Calculations on an unsupported (111) nanosheet comprising 2 cationic layers of m-HfO2 (P21/c) (in-plane cell optimized, areas taken as A0 (as cut), no surface passivation) with PBEsol on r2SCAN+rVV10 geometries (remark: not checked against measurements; the film left that phase as it relaxed, and what it became depends on the search) yield a slab energy in excess of the bulk crystal divided by the total area of both surfaces of 0.918 J m-2, an E − E(bulk monoclinic P21/c) of 696.2 meV per cation and an absolute electrostatic potential energy difference between the vacuum regions on either side of the slab of 0.00 eV.
With r2SCAN on r2SCAN+rVV10 geometries, we obtain for a substrate-free ZrO2 film with a thickness of 8 cation layers, cut parallel to the (101) plane of the polar Pca21 crystal (polar axis [001], clean surfaces, cell relaxed in plane, unrelaxed areas, surfaces named by the polarization before relaxation) (remark: not checked against measurements; the film left that phase as it relaxed, and what it became depends on the search) a slab energy in excess of the bulk crystal divided by the total area of both surfaces of 1.798 J m-2, an E − E(bulk monoclinic P21/c) of 570.1 meV per cation and an E_vac at the face with positive polarisation charge referenced to E_vac at the face with negative polarisation charge of -1.05 eV.
Calculations on a free-standing (001) film of 6 cation layers cut from polar orthorhombic (Pca21) Hf0.5Zr0.5O2 (polar axis c, Hf and Zr in alternate planes, in-plane lattice relaxed, with areas as cut, bare, faces named by its polarization as cut) with HSE06 on r2SCAN+rVV10 geometries (remark: not checked against measurements; the film left that phase as it relaxed, and what it became depends on the search) yield a slab energy in excess of the bulk crystal divided by the total area of both surfaces of 0.813 J m-2, an E − E(bulk monoclinic P21/c) of 290.8 meV per cation and an E_vac at the face with positive polarisation charge referenced to E_vac at the face with negative polarisation charge of 0.01 eV.